DFT results

Measurements on Ta (cubic, Im-3m) find a density of 16.6 g/cm³. Within r2SCAN, Ta (space group Fd-3m) is found to have a density of 16.13 g/cm³, a mean distance to the nearest neighbour of 2.859 Å, a lattice constant a of 7.647 Å and a mean distance from the Ta site to its first shell of neighbours of 2.990 Å.
When Cd2GeO4 (olivine, Pnma) is measured, the density is 6.4 g/cm³ (direct density measurement). Within PBEsol, tetragonal Cd$_2$GeO$_4$ (cadmium orthogermanate) (space group I$\bar{4}$2d, no. 122) is found to have a density of 5.972 g/cm³, a mean distance to the nearest neighbour of 1.897 Å, a lattice constant a of 7.646 Å, a lattice constant c of 6.875 Å and a mean distance from the Cd site to its 4 nearest neighbours of 2.207 Å.
Within r²SCAN+D3(BJ), orthorhombic W$_3$NbS$_4$Se$_4$ (space group Imm2, no. 44) is found to have a density of 7.681 g/cm³, a mean distance to the nearest neighbour of 2.456 Å, a lattice constant a of 3.273 Å, a lattice constant b of 25.38 Å, a lattice constant c of 5.665 Å and a mean distance from the Nb site to its 6 nearest neighbours of 2.522 Å.
orthorhombic ordered Si$_{0.5}$Ge$_{0.5}$ (space group Pnnm, no. 58) was studied in r2SCAN, where its density equals 3.921 g/cm³, its mean distance to the nearest neighbour equals 2.374 Å, its lattice constant a equals 5.536 Å, its lattice constant b equals 7.847 Å, its lattice constant c equals 3.927 Å and its mean distance from the Ge site to its 4 nearest neighbours equals 2.416 Å.
Within r2SCAN, orthorhombic ZnCu$_2$GeSTe$_3$ (space group Aem2, no. 39) is found to have a density of 5.657 g/cm³, a mean distance to the nearest neighbour of 2.405 Å, a lattice constant a of 8.252 Å, a lattice constant b of 8.363 Å and a lattice constant c of 11.57 Å.
Within r2SCAN, monoclinic CrNb$_{10}$ (space group C2/m, no. 12) is found to have a density of 8.502 g/cm³, a mean distance to the nearest neighbour of 2.737 Å, a lattice constant a of 13.33 Å, a lattice constant b of 4.684 Å, a lattice constant c of 7.013 Å and a β of the conventional cell of 119.0 °.
Rh3Te4 (space group C2/m) was studied in r2SCAN, where its density equals 8.755 g/cm³, its mean distance to the nearest neighbour equals 2.647 Å, its lattice constant a equals 13.02 Å, its lattice constant b equals 3.979 Å, its lattice constant c equals 6.865 Å and its β of the conventional cell equals 119.1 °.
tetragonal ordered CaZr$_{0.5}$Ti$_{0.5}$N$_2$ (space group P4mm, no. 99) was studied in r2SCAN, where its density equals 3.875 g/cm³, its mean distance to the nearest neighbour equals 2.064 Å, its lattice constant a equals 3.863 Å, its lattice constant c equals 7.906 Å and its mean distance from the Ca site to its first shell of neighbours equals 2.958 Å.
rhombohedral Zn$_5$Hg$_2$Se$_2$Te$_5$ (space group R3m, no. 160) was studied in r2SCAN, where its density equals 6.282 g/cm³, its mean distance to the nearest neighbour equals 2.612 Å, its lattice constant a equals 4.330 Å, its lattice constant c equals 74.42 Å and its mean distance from the Hg site to its 4 nearest neighbours equals 2.730 Å.
monoclinic TaHf$_2$Te$_6$ (space group C2/m, no. 12) was studied in r²SCAN+rVV10, where its density equals 8.151 g/cm³, its mean distance to the nearest neighbour equals 2.840 Å, its lattice constant a equals 15.18 Å, its lattice constant b equals 3.871 Å, its lattice constant c equals 9.566 Å and its β of the conventional cell equals 109.2 °.
Within PBEsol, cubic Zn$_7$Ir (space group Fm$\bar{3}$m, no. 225) is found to have a density of 9.889 g/cm³, a mean distance to the nearest neighbour of 2.682 Å, a lattice constant a of 7.586 Å and a mean distance from the Zn site to its 12 nearest neighbours of 2.682 Å.
Within r2SCAN, rhombohedral Al$_4$NiCaGe$_2$ (space group R$\bar{3}$m, no. 166) is found to have a density of 3.867 g/cm³, a mean distance to the nearest neighbour of 2.533 Å, a lattice constant a of 4.081 Å, a lattice constant c of 31.43 Å and a mean distance from the Ni site to its 8 nearest neighbours of 2.455 Å.
Within r²SCAN+D3(BJ), Nb2SiSTe (space group P3m1) is found to have a density of 5.982 g/cm³, a mean distance to the nearest neighbour of 2.571 Å, a lattice constant a of 3.590 Å, a lattice constant c of 9.290 Å and a mean distance from the Si site to its 6 nearest neighbours of 2.502 Å.
Ga2AsBi (space group I-42d) was studied in r2SCAN, where its density equals 6.518 g/cm³, its mean distance to the nearest neighbour equals 2.542 Å, its lattice constant a equals 6.015 Å, its lattice constant c equals 11.92 Å and its mean distance from the Ga site to its 4 nearest neighbours equals 2.603 Å.
Experimentally, CdO (Fm-3m) has a density of 8 g/cm³. Within r2SCAN, tetragonal CdO (cadmium(II) oxide) (space group P4$_2$/mmc, no. 131) (remark: doubtful) is found to have a density of 6.587 g/cm³.
trigonal Al$_2$Cu$_3$Rh$_2$Nb (space group P3m1, no. 156) was studied in r2SCAN, where its density equals 7.828 g/cm³, its mean distance to the nearest neighbour equals 2.489 Å, its lattice constant a equals 4.133 Å, its lattice constant c equals 7.791 Å and its mean distance from the Rh site to its 11 nearest neighbours equals 2.648 Å.
Within rev-vdW-DF2, monoclinic MoZrHf$_2$Se$_8$ (space group C2/m, no. 12) is found to have a density of 6.730 g/cm³, a mean distance to the nearest neighbour of 2.625 Å, a lattice constant a of 12.59 Å, a lattice constant b of 7.252 Å, a lattice constant c of 7.614 Å and a β of the conventional cell of 123.4 °.
Within r2SCAN, rhombohedral MgSnN$_2$ (magnesium tin nitride) (space group R$\bar{3}$m, no. 166) is found to have a density of 6.336 g/cm³, a mean distance to the nearest neighbour of 2.224 Å, a lattice constant a of 3.167 Å, a lattice constant c of 15.48 Å and a mean distance from the Sn site to its 6 nearest neighbours of 2.210 Å.
orthorhombic FeGe$_4$O$_4$ (space group Ibam, no. 72) was studied in r²SCAN+rVV10, where its density equals 4.911 g/cm³, its mean distance to the nearest neighbour equals 1.807 Å, its lattice constant c equals 6.306 Å and its mean distance from the Ge site to its first shell of neighbours equals 1.750 Å.
Within r2SCAN, monoclinic W$_8$Ta$_2$Zr (space group C2/m, no. 12) is found to have a density of 17.45 g/cm³, a mean distance to the nearest neighbour of 2.743 Å, a lattice constant a of 16.45 Å, a lattice constant b of 3.198 Å, a lattice constant c of 7.221 Å and a β of the conventional cell of 105.4 °.
hexagonal AlAgY (space group P$\bar{6}$2m, no. 189) was studied in r2SCAN, where its density equals 5.829 g/cm³, its mean distance to the nearest neighbour equals 2.836 Å, its lattice constant a equals 7.227 Å, its lattice constant c equals 4.228 Å and its shortest distance from Ag to another atom equals 2.713 Å.
Within r2SCAN, monoclinic Hg$_2$ZnS$_3$ (space group Cc, no. 9) is found to have a density of 6.580 g/cm³, a mean distance to the nearest neighbour of 2.411 Å, a lattice constant a of 7.017 Å, a lattice constant b of 12.24 Å, a lattice constant c of 6.994 Å and a β of the conventional cell of 109.0 °.
trigonal Co$_9$FeCr$_2$N$_3$ (space group P$\bar{3}$m1, no. 164) was studied in r2SCAN, where its density equals 7.737 g/cm³, its mean distance to the nearest neighbour equals 2.022 Å, its lattice constant a equals 5.292 Å, its lattice constant c equals 6.480 Å and its mean distance from the Cr site to its 12 nearest neighbours equals 2.657 Å.
Within HSE06+D3, triclinic C$_{12}$H$_{18}$Cd$_2$Cl$_4$N$_6$Se$_2$ (space group P$\bar{1}$, no. 2) is found to have a density of 2.329 g/cm³, a mean distance to the nearest neighbour of 1.349 Å, a lattice constant a of 7.790 Å, a lattice constant b of 8.724 Å, a lattice constant c of 8.793 Å and a mean distance from the Se site to its first shell of neighbours of 1.850 Å.
AlGaN2 (space group P-3m1) was studied in r2SCAN, where its density equals 5.871 g/cm³, its mean distance to the nearest neighbour equals 2.059 Å, its lattice constant a equals 2.920 Å, its lattice constant c equals 14.33 Å and its mean distance from the Al site to its 6 nearest neighbours equals 2.043 Å.
As measured, IrS2 (orthorhombic, Pnma) has a density of 8.43 g/cm³. pyrite-type iridium(IV) sulfide was studied in r2SCAN, where its density equals 9.113 g/cm³, its mean distance to the nearest neighbour equals 2.357 Å, its lattice constant a equals 5.717 Å and its mean distance from the S site to its 3 nearest neighbours equals 2.357 Å.
Mo4GeC2P (space group P-6m2) was studied in r2SCAN, where its density equals 8.141 g/cm³, its mean distance to the nearest neighbour equals 2.253 Å, its lattice constant a equals 3.184 Å, its lattice constant c equals 11.88 Å and its mean distance from the Ge site to its 6 nearest neighbours equals 2.736 Å.
tetragonal NiFe$_3$ (space group P4/mmm, no. 123) was studied in r2SCAN, where its density equals 8.131 g/cm³, its mean distance to the nearest neighbour equals 2.467 Å, its lattice constant a equals 3.987 Å, its lattice constant c equals 2.907 Å and its shortest distance from Ni to another atom equals 2.467 Å.
Within PBEsol, monoclinic MnZnY$_2$O$_6$ (space group C2/m, no. 12) (spins alternating (010) planes) is found to have a density of 5.997 g/cm³ and a mean distance to the nearest neighbour of 1.964 Å.
Within rev-vdW-DF2, orthorhombic CoMnAs$_3$ (space group Cmmm, no. 65) is found to have a density of 6.755 g/cm³, a mean distance to the nearest neighbour of 2.433 Å, a lattice constant a of 8.564 Å, a lattice constant b of 10.99 Å, a lattice constant c of 3.536 Å and a mean distance from the As site to its first shell of neighbours of 2.429 Å.
tetragonal La$_2$HoO$_4$Cl (space group P4/mmm, no. 123) was studied in PBEsol, where its density equals 6.365 g/cm³, its mean distance to the nearest neighbour equals 2.425 Å, its lattice constant a equals 3.954 Å, its lattice constant c equals 9.048 Å and its mean distance from the La site to its 4 nearest neighbours equals 2.253 Å.
Within r2SCAN, tetragonal SnNiRu$_2$ (space group P4/mmm, no. 123) is found to have a density of 11.03 g/cm³, a mean distance to the nearest neighbour of 2.648 Å, a lattice constant a of 4.272 Å, a lattice constant c of 3.131 Å and a mean distance from the Ru site to its 12 nearest neighbours of 2.773 Å.